| Crystal | Space group | System | Theory | Remark | Result |
|---|---|---|---|---|---|
| Bi1 Cu2 La1 O2 Se2 | P4mm, no. 99 | O vacancy (V_O) | DD-RSH-CAM | further charges may be stable | (2+/0) defect level above the top of the valence band 0.79 eV; (2+/0) defect level below the bottom of the conduction band 0.52 eV |
| Cu2O | Pn-3m | self-trapped hole | r2SCAN meta-GGA | no self-trapped carrier was found | self-trapping energy E_ST 0.00 eV |
| CrSbS4 | C2/m | - | r²SCAN+rVV10 | - | E_form -0.57 eV atom⁻¹ |
| Al1 As2 In1 | R3m, no. 160 | Al self-interstitial (Al_i), in the growth that favours it most | r²SCAN+rVV10 with HSE06 band edges | further charges may be stable | defect formation energy E^f for a mid-gap Fermi level 3.08 eV |
| Pd3 Zn5 | Cmmm, no. 65 | (110) facet, top layer half a layer of Zn, then Pd | r2SCAN meta-GGA | - | workfunction 4.44 eV |
| Cs2PdH4 | P42/mnm | (100) surface, ending in H over Cs2PdH2, from the bulk band edges | r²SCAN+rVV10 | - | VBM depth below vacuum 4.62 eV |
| B2 Mg1 O6 Sr2 | C2/m, no. 12 | (001) facet, top layer Sr, then 2 O | r2SCAN meta-GGA | - | surface formation energy 0.60 J/m² |
| SnO(SO4) | C2/c | (100) surface, ending in O over O and SnOS | r2SCAN meta-GGA | - | occupied surface-state energy relative to the VBM 0.14 eV; empty surface state depth below E_C 0.50 eV; average surface stress (f_xx + f_yy)/2 (positive in tension) 0.9 N/m |